r²SCAN with HSE06 band edges + a hydrogenic model with r²SCAN's band mass gives an interstitial K atom (Kᵢ) in zinc-blende Ge₀.₅Si₀.₅ [F4̄3m, #216] (remark: a lower state may be missing) a transition level ε(+1/0) measured from the VBM of 1.07 eV and a donor ionization energy (+1/0) of 0.02 eV.
DFT (r2SCAN) gives B at the Σ7 (321)[-111] symmetric tilt grain boundary in bcc W (one solute atom per 0.94 nm²) (remark: only its sign was checked against measurements) an effect of solute on work of separation, per solute atom, Rice-Wang (positive = cohesion-enhancing, negative = embrittling), ground-state solute site on either fracture surface of 0.77 eV and a W_sep(segregated) − W_sep(clean), solute at the lowest-energy site on either fracture surface of 0.13 J/m2.
PBEsol + Boltzmann transport with a constant mean free path gives Hf₂Ag [I4/mmm, #139] (r2SCAN-relaxed structure) (remark: the same calculation in r2SCAN missed its lab check) an ordinary RH (B ∥ a, B → 0, 295 K) of 4.18 ×10⁻¹⁰ m³/C, a low-field ordinary Hall coeff. (295 K, B ∥ c, n-type negative) of 2.41 ×10⁻¹⁰ m³/C and an ordinary Hall coefficient R0 in the weak-field limit at 295 K, averaged over directions (negative for electron-like carriers) of 3.59 ×10⁻¹⁰ m³/C.
optB88-vdW//rev-vdW-DF2 gives the reaction Ir(C2H4)2(acac)(g) + 16 H2O(g) → Ir(s) + 9 CO2(g) + 47/2 H2(g) (acac: acetylacetonate) (remark: this method missed its lab check, putting depositions too far uphill) a reaction energy (electronic) of 6.60 eV, a ΔrG at 200 °C, pi = 1 bar for every gas of -5.66 eV, a ΔrG at 300 °C, pi = 1 bar for every gas of -7.33 eV and a ΔrG at 400 °C, pi = 1 bar for every gas of -9.07 eV.
DFT (r2SCAN) gives the jump of one host V atom into a neighboring V vacancy in Al3V [I4/mmm] (3.75 Å jump with fractional vector -1, 0, 0, D022 structure) (remark: not checked against measurements; not relaxed in its magnetic state) an energy barrier Eb of 6.71 eV.
r²SCAN+rVV10 predicts that the band of the antisymmetric C-H stretch of CH3 bonded to N (the higher in wavenumber of 2 such; 2 modes per cell) at the reacting site after the step N-H* + Hf(NEtMe)4 → N-Hf(NEtMe)3* + HNEtMe on α-cristobalite SiO2(101) with 4.9 NH2 per nm² (1.6 nm² cell) (remark: not checked against measurements; one of several forms of this termination; the product may have lower forms) has an out-of-plane IR intensity per cell of 1.6 km/mol.
optB88-vdW//rev-vdW-DF2 gives the reaction SiClN(CH₃)₂* → N(CH₃)₂* + SiCl* on Si-terminated MnP-type RhSi(011) (axes b < a < c) (remark: the same calculation in rev-vdW-DF2 missed its lab check) an activation barrier relative to the adsorbed reactant of 0.60 eV.
scalar-relativistic LDA predicts that a free pair of neutral hafnium and tantalum atoms (lowest-energy state found, zero impact parameter, as a function of c.m. collision energy) (remark: not checked against measurements) has a classical turning point at 300 eV of 0.966 angstrom, a classical turning point at 1000 eV of 0.748 angstrom and a classical turning point at 3000 eV of 0.572 angstrom.
r²SCAN+rVV10 gives a single adatom of Co on Cu(100) with one quarter of its top-layer sites taken by Sn (remark: the added element's arrangement is assumed) a shortest distance to an Cu atom at the transition state of the lowest-barrier hop of 2.25 angstrom, a zTS − z_top(clean) for the lowest-barrier hop of 1.43 angstrom, a Bader charge at the saddle point of the lowest-barrier hop of 0.19 e and a magnitude of the adatom's Hirshfeld magnetic moment (spin only) at the easiest hop's transition state of 2.10 μ_B.
transition-state theory on HSE06-D3(BJ)//r²SCAN+rVV10 predicts that the reaction O-H* + GaMe3 → O-GaMe2* + CH4 (first ligand exchange) on hydroxylated monoclinic HfO2(001), with 7.6 bridging OH per nm² (1.06 nm² surface cell) (remark: r2SCAN+rVV10 missed its lab check on barriers) has a log10(r/s⁻¹) per free site from the gas at 1 Torr and 400 °C of 4.4, a log10 surface reaction rate constant (s⁻¹, from the adsorbed state, 100 °C) of 5.2, a log10 surface reaction rate constant (s⁻¹, from the adsorbed state, 200 °C) of 6.9, a log10 surface reaction rate constant (s⁻¹, from the adsorbed state, 300 °C) of 8.0 and a log10 surface reaction rate constant (s⁻¹, from the adsorbed state, 400 °C) of 8.7.
HSE06 + Boltzmann transport with a constant mean free path predicts that B2 TiOs [Pm-3m] (r2SCAN structure) (remark: the same calculation in r2SCAN missed its lab check) has an ordinary low-field Hall coefficient RH at 295 K (negative for electrons) of 6.61 ×10⁻¹⁰ m³/C.
transition-state theory on r²SCAN+rVV10 predicts that the reaction SiH2Cl* + H* → SiH2* + HCl(g) (elimination from an adsorbed fragment; the group's Cl leaves with the other site's H, and its Si atom bonds to that site) at the two atoms of one dimer (Si-SiH2Cl and Si-H) on otherwise hydrogen-covered silicon (001)-(2×1) surface (surface cell area 2.36 nm²) (remark: not checked against measurements) has a log10(k/s⁻¹) from the start of the reaction path at 400 °C of -5.8, a log10(k/s⁻¹) from the start of the reaction path at 600 °C of -1.5, a log10(k/s⁻¹) from the start of the reaction path at 800 °C of 1.2 and a log10(k/s⁻¹) from the start of the reaction path at 1000 °C of 3.1.